A (101) slab of Al3 Fe2 Mn1 (space group P4/mmm) (t<sub>film</sub> = 5.4 Å) was studied in PBEsol, where its density of states within about 0.2 eV of the Fermi level equals 1.029 states/eV per atom, its spin polarisation near the Fermi level equals -34.78 % and its largest spin moment on one atom equals 2.581 μB.
Within HSE06, a (100) slab of Cu7 Pd3 (space group C2/m) (t<sub>film</sub> = 12.9 Å) is found to have a density of states within about 0.2 eV of the Fermi level of 0.222 states/eV per atom.
Within rev-vdW-DF2, a (11-20) slab of Ga1 La1 Pd2 (space group R-3m) (t<sub>film</sub> = 4.4 Å) is found to have a density of states within about 0.2 eV of the Fermi level of 0.433 states/eV per atom.
Within v2-sregTM, a (0001)-oriented slab of Ru3 Ta1 (approx. thickness 9 Å, Al instead of the outermost Ru) is found to have a density of states within about 0.2 eV of the Fermi level of 0.827 states/eV per atom.